Computed values

We ran r2SCAN on Ir2Mg8Sn [Immm, No. 71] and found that its mean atoms-in-molecules (AIM) charge on Mg is 1.50 e, its mean atoms-in-molecules (AIM) charge on Ir is -4.49 e and its mean atoms-in-molecules (AIM) charge on Sn is -3.01 e. We ran r2SCAN+rVV10 on demicheleite-(Br) (BiBrS) and found that its mean atoms-in-molecules (AIM) charge on Bi is 1.40 e, its mean atoms-in-molecules (AIM) charge on S is -0.82 e and its mean atoms-in-molecules (AIM) charge on Br is -0.58 e. We ran r2SCAN+rVV10 on I4Rb3Tl [I4/mmm, No. 139] and found that its mean atoms-in-molecules (AIM) charge on Rb is 0.82 e, its mean atoms-in-molecules (AIM) charge on Tl is 0.61 e and its mean atoms-in-molecules (AIM) charge on I is -0.77 e. When NaFeCmWO6 [P21, No. 4] is calculated with r2SCAN+U, the mean atoms-in-molecules (AIM) charge on Na is 0.89 e, the mean atoms-in-molecules (AIM) charge on Fe is 1.52 e, the mean net Bader charge per curium atom is 2.14 e, the mean atoms-in-molecules (AIM) charge on W is 3.15 e and the mean atoms-in-molecules (AIM) charge on O is -1.28 e. We ran r2SCAN+U on MoO8P2Sr [P-1, No. 2] and found that its mean atoms-in-molecules (AIM) charge on Sr is 1.71 e, its mean atoms-in-molecules (AIM) charge on Mo is 2.40 e, its mean atoms-in-molecules (AIM) charge on P is 3.86 e and its mean atoms-in-molecules (AIM) charge on O is -1.48 e. When CuNi3Si2Sr2 [P3m1, No. 156] is calculated with r2SCAN, the mean atoms-in-molecules (AIM) charge on Sr is 1.35 e, the mean atoms-in-molecules (AIM) charge on Ni is -0.60 e, the mean atoms-in-molecules (AIM) charge on Cu is -0.41 e and the mean atoms-in-molecules (AIM) charge on Si is -0.24 e. We ran r2SCAN+U on CsMn3O6 [C2/m, No. 12] and found that its mean atoms-in-molecules (AIM) charge on Cs is 0.92 e, its mean atoms-in-molecules (AIM) charge on Mn is 1.92 e and its mean atoms-in-molecules (AIM) charge on O is -1.11 e. When CMgSc2Si [P4/mmm, No. 123] is calculated with r2SCAN, the mean atoms-in-molecules (AIM) charge on Sc is 1.62 e, the mean atoms-in-molecules (AIM) charge on Mg is 1.61 e, the mean atoms-in-molecules (AIM) charge on Si is -2.30 e and the mean atoms-in-molecules (AIM) charge on C is -2.54 e. When LaSc2Zn9 [R-3m, No. 166] is calculated with r2SCAN, the mean atoms-in-molecules (AIM) charge on La is 1.35 e, the mean atoms-in-molecules (AIM) charge on Sc is 1.47 e and the mean atoms-in-molecules (AIM) charge on Zn is -0.48 e. When alpha-CN2Sr is calculated with r2SCAN, the mean atoms-in-molecules (AIM) charge on Sr is 1.63 e, the mean atoms-in-molecules (AIM) charge on C is 1.68 e and the mean atoms-in-molecules (AIM) charge on N is -1.65 e. We ran r2SCAN on Ca2PdNbO6 [P21/m] and found that its mean atoms-in-molecules (AIM) charge on Ca is 1.61 e, its mean atoms-in-molecules (AIM) charge on Pd is 1.27 e, its mean atoms-in-molecules (AIM) charge on Nb is 2.82 e and its mean atoms-in-molecules (AIM) charge on O is -1.22 e. We ran r2SCAN on N6Na3NpU2 [C2/m, No. 12] and found that its mean atoms-in-molecules (AIM) charge on Na is 0.84 e, its mean atoms-in-molecules (AIM) charge on U is 2.37 e, its mean atoms-in-molecules (AIM) charge on Np is 2.17 e and its mean atoms-in-molecules (AIM) charge on N is -1.57 e.